| Compound | Space group | System | Functional | Remark | Result |
|---|---|---|---|---|---|
| MnFeZn$_{4}$ intermetallic | P4/mmm | +1.6% strain applied along the [100] axis | HSE | - | theoretical bandgap energy 0.00 eV |
| GaAl2P3 | C222 | - | GFN1-xTB (tight binding) | - | atomic volume 21.8 Å³ per atom |
| Sc$_{3}$RuAg$_{2}$ intermetallic | P4/mmm | - | PET-OMat-S (machine-learned potential) | - | G$_{H}$ 38.64 GPa; VRH-averaged elastic modulus E 101.7 GPa; C11 150.6 GPa; C12 66.06 GPa; C13 70.09 GPa; C33 119.4 GPa |
| NiBiIn$_{4}$ intermetallic | P4/mmm | - | PET-OMat-S (machine-learned potential) | - | formation energy -0.02 eV per atom |
| Pt$_{3}$Au$_{2}$ intermetallic | P$\bar{3}$m1 | - | GGA-PBEsol | - | atomic volume 15.8 Å³ per atom |
| Au$_{3}$Al$_{2}$GaSe$_{6}$ (gold aluminum gallium selenide) | C2/m | - | WC | - | electron effective mass m* 0.13 m0 |
| CoCu$_{5}$ intermetallic | P4/mmm | - | r²SCAN | without LO-TO splitting | maximum zone-center phonon frequency (no LO-TO splitting) 262 cm-1 |
| CdRu$_{2}$Al$_{3}$ intermetallic | P4/mmm | - | r²SCAN | - | formation energy -0.51 eV per atom |
| Ge$_{3}$Sn$_{5}$ | R3m | - | MACE-MPA-0 (machine-learned potential) | - | lowest optical phonon frequency at Γ (imaginary shown as negative) 24.53 cm-1 |
| Zn$_{3}$Hg$_{3}$SeTe$_{5}$ | Pmm2 | - | PET-OMat-S+D3(BJ) (machine-learned potential) | - | lowest optical phonon frequency at Γ (imaginary shown as negative) 11.79 cm-1; Tr(κ$_{L}$)/3 at 300 K 0.602 W/m·K; direction-averaged lattice contribution to the thermal conductivity at 300 K with every element isotopically pure 0.608 W/m·K |
| tetragonal TaNi$_{3}$ | - | - | MACE-MPA-0 (machine-learned potential) | - | formation energy -0.36 eV per atom |
| Y$_{2}$Sc$_{2}$O (yttrium scandium oxide) | P4/mmm | - | LDA | - | near-Fermi-level density of states (DOS, window half-width ≈ 0.2 eV) 1.079 states/eV per atom |